Calculated properties

Within HISS+SOC, the (100) surface of Pb2HgS3 (C2/m) (18.0 Å film) is found to have an ionisation energy of 5.10 eV.

A freestanding sheet of H2HgNCl (Pmma, #51) (number of layers: 2) was studied in HSE06+D3, where its ionisation energy equals 8.61 eV.

the rutile hafnium oxide(001) surface (film 9.6 angstroms in thickness) was studied in HSE06@PBE, where its ionisation energy equals 7.21 eV.

Within PBEsol, the Ba2NbN3(001) surface (C2/c, #15) (film 13.1 angstroms in thickness) is found to have an ionisation energy of 3.71 eV.

Within r2SCAN, a freestanding sheet of Mg2SeI2 is found to have an ionisation energy of 6.48 eV.

Within LDA, the (100) surface of CdHgOSe (Pca21) (10.0 Å film) is found to have an ionisation energy of 5.65 eV.

A (11-20) slab of KRhF6 (ca. 8 Å thick, outermost fluorine exchanged for chlorine) was studied in r2SCAN, where its ionisation energy equals 7.10 eV.

the SrAg4(100) surface (I4/mmm, #139) (film 4.3 angstroms in thickness) was studied in HSE06, where its ionisation energy equals 3.87 eV.

The (001) surface of Bi2SO6 (C2/c) (15.6 Å film) was studied in HSE06, where its ionisation energy equals 6.63 eV.

The (101) surface of K2OsO2Cl4 (I4/mmm) (21.7 Å film) was studied in PBEsol, where its ionisation energy equals 5.89 eV.

Within LDA, a freestanding sheet of ordered In0.25Ga0.75Se (remark: doubtful) is found to have an ionisation energy of 5.96 eV.

A freestanding sheet of CdI2 (cadmium iodide) (P-3m1, #164) (number of layers: 2) was studied in r²SCAN+D3(BJ), where its ionisation energy equals 6.62 eV.

the CdZn4Se4Te(11-20) surface (R3m, #160) (film 4.1 angstroms in thickness) was studied in HSE06, where its ionisation energy equals 6.33 eV.

the Cd2HgZn2S5(010) surface (Cm, #8) (film 7.9 angstroms in thickness) was studied in LDA, where its ionisation energy equals 6.00 eV.

the Co3In2O8(110) surface (C2/m, #12) (film 4.9 angstroms in thickness) was studied in HSE06 (remark: doubtful), where its ionisation energy equals 6.94 eV.

A sheet of LuScS2Br2 (Pmm2) (2 layers) was studied in HISS (remark: doubtful), where its ionisation energy equals 7.89 eV.

Within HSE06, the CaHgBr2(11-20) surface (R-3m, #166) (film 6.2 angstroms in thickness) is found to have an ionisation energy of 5.66 eV.

Within r2SCAN, the (010) surface of FeBi2HfO6 (P21/c) (12.0 Å film) is found to have an ionisation energy of 4.24 eV.

Within HISS, the VMoF6(10-10) surface (R-3, #148) (film 4.5 angstroms in thickness) is found to have an ionisation energy of 8.15 eV.

Within HSE06, the Mg2CdS3(010) surface (Fdd2, #43) (film 12.1 angstroms in thickness) is found to have an ionisation energy of 7.01 eV.

Within LDA, a sheet of HfSe2 (R-3m) (1 layer) is found to have an ionisation energy of 5.58 eV.

Within r2SCAN, the MgAgP(110) surface (F-43m, #216) (film 4.3 angstroms in thickness) is found to have an ionisation energy of 4.16 eV.

the SnSi2Ge3(010) surface (Cmc2_1, #36) (10.5 Å film with H-terminated surfaces) was studied in PBEsol, where its ionisation energy equals 3.83 eV.

A (001) slab of CaMgF4 (film thickness ~8 Å, plane indexed on the ordered lattice, Br replacing the outermost F atoms) was studied in HSEsol, where its ionisation energy equals 7.94 eV.

Within HISS, the (010) surface of NbVO5 (P21/m) (5.5 Å film) is found to have an ionisation energy of 8.97 eV.

A (10-10) slab of Cs2CaCdI6 (ca. 7 Å thick, outermost iodine exchanged for chlorine) was studied in HISS, where its ionisation energy equals 6.34 eV.

the ordered PbS0.5Se0.5(110) surface (I4_1/amd, #141) (film 8.5 angstroms in thickness) was studied in r2SCAN, where its ionisation energy equals 4.77 eV.

A freestanding sheet of InGeS3 was studied in WC, where its ionisation energy equals 6.33 eV.

The (101) surface of SnGe4 (I41/a) (9.9 Å film, hydrogen-capped) was studied in LDA, where its ionisation energy equals 4.40 eV.

the CaHSBr(11-20) surface (P6_3mc, #186) (film 4.3 angstroms in thickness) was studied in r²SCAN+SOC, where its ionisation energy equals 7.16 eV.

Within PBEsol, the (11-20) surface of RbTlS (P3m1) (6.4 Å film) is found to have an ionisation energy of 3.93 eV.

A freestanding sheet of AsSe2 (C2/m, #12) (number of layers: 2) was studied in optB88-vdW (remark: doubtful), where its ionisation energy equals 5.00 eV.